Crystal; System; Functional; Remark; Gain in potential energy (at 33.1 fs) [eV]; Gain in potential energy (at 45.2 fs) [eV]; Gain in potential energy (at 70.8 fs) [eV]; Gain in potential energy (at 111.2 fs) [eV]; Gain in potential energy (at 186.1 fs) [eV]; Gain in potential energy (at 216.1 fs) [eV]
(2×1)-reconstructed silicon (100) surface with one fluorine atom bonded to each dimer atom; one impact of a neutral 35 eV Ar atom, incident along the normal, aimed at a point 0.1 Å from the highest Si atom, on a line that passes 0.59 Å from F 1.5 Å above the top and 0.10 Å from Si at the top, slab at 0 K, depths below the host's highest atom, negative above it; r2SCAN molecular dynamics; one trajectory, not a mean; 4.96; 8.88; 20.87; 20.59; 20.81; 17.94